Computed values

Q: What does PBEsol give for LiFe2Si (space group Fm-3m)?
A: The density is 5.921 g/cm³, the mean distance to the nearest neighbour is 2.373 Å, the lattice constant a is 5.480 Å and the mean distance from the Fe site to its 8 nearest neighbours is 2.373 Å.